Calculated properties

r2SCAN+rVV10 gives ZrAs2 (Pnma) a heat of formation of -1.00 eV per atom. As measured, Bi2GeTe4 (R-3m) has a formation enthalpy of -114 kJ/mol. optB86b-vdW predicts that Bi2GeTe4 (R-3m, No. 166) has a heat of formation of -0.18 eV per atom. r2SCAN meta-GGA predicts that Ni2V8O15 (C2/c, No. 15) has a theoretical density of 5.19 g/cm³, an energy above the lowest-energy combination of other phases of 24 meV per atom, an E_coh per atom of 6.00 eV per atom and a N(EF) of 0.35 per eV per atom. r2SCAN meta-GGA gives SrCeN2 (R-3m) a calculated electronic band gap of 1.42 eV. r2SCAN meta-GGA gives Ba2CdS3 (Pnma) a r2SCAN electronic dielectric constant of 5.03. r2SCAN meta-GGA gives NaLaMgH6 (P3) a calculated electronic band gap of 3.42 eV. PBEsol+DMFT at 600 K with a fixed double counting, paramagnetic gives BaNiN (Pnma, No. 62) a PM-state E_gap (DMFT) of 0.0 eV, a DMFT mass enhancement of 1.71, a Sommerfeld parameter γ per f.u. in dynamical mean-field theory (DMFT) of 8.6 mJ/(mol K²), a largest single-axis instantaneous local moment from dynamical mean-field theory of 1.09 μB and a maximum persistent local magnetic moment along one axis in the paramagnetic state (DMFT) of 0.27 μB. r2SCAN meta-GGA gives the (411) surface of Zr3Ir (I-42m) a surface energy of 1.86 J/m².